First-principles data

Formula; Symmetry; Case; Functional; Result
lanthanum copper telluride (LaCuTe); P-6m2; constrained to the LaPdTe lattice; r²SCAN; "mean NN distance 2.888 angstrom; average distance from the Cu site to its 3 nearest neighbors 2.640 angstrom"
ordered In0.5Ga0.5Sb; P-4m2; +1.8% [110]/[001] shear strain; r²SCAN; "mean NN distance 2.725 angstrom; shortest bond length from Sb to its first coordination sphere 2.678 angstrom; maximum distance from Sb to its first-shell neighbors 2.820 angstrom"
AsNbP; C2/m; +3.6% [001]/[010] shear strain; r²SCAN; "mean NN distance 2.533 angstrom; shortest bond length from As to its first coordination sphere 2.399 angstrom; maximum distance from As to its first-shell neighbors 2.800 angstrom"
α-AgGaO2; R-3m; +2.25% shear strain between [1-100] and [11-20]; PBEsol; "mean NN distance 2.009 angstrom; shortest bond length from Ag to its first coordination sphere 2.084 angstrom; maximum distance from Ag to its first-shell neighbors 2.084 angstrom"
Ca-Cd compound Ca3Cd2; P-3m1; constrained to the Ca3Ag2 lattice; r²SCAN; "mean NN distance 3.108 angstrom; average distance from the Cd site to its 11 nearest neighbors 3.282 angstrom"
calcium indium lead bromide (CaIn2PbBr6); R3; +3% uniaxial deformation along [0001], cell otherwise fixed; r²SCAN; "mean NN distance 2.996 angstrom; shortest bond length from Pb to its first coordination sphere 3.023 angstrom; maximum distance from Pb to its first-shell neighbors 3.061 angstrom"
TaSb4; C2/c; on the lattice of VSb4; PBEsol; "mean NN distance 2.681 angstrom; average distance from the Ta site to its 6 nearest neighbors 2.713 angstrom"
Hg4SSeTe2; I-42m; +2.4% uniaxial deformation along [110], cell otherwise fixed; r²SCAN; "mean NN distance 2.691 angstrom; shortest bond length from Hg to its first coordination sphere 2.625 angstrom; maximum distance from Hg to its first-shell neighbors 2.838 angstrom"